DFT (r2SCAN) predicts that Al1 Cu2 Ru1 Sc4 (R-3m, no. 166) has an absorption cross section per particle volume (C_abs/V) for a small sphere immersed in water, 400 to 700 nm of 17 μm²/μm³ and an absorption cross section per particle volume (C_abs/V) for a small sphere immersed in water, 700 to 1350 nm of 8.4 μm²/μm³.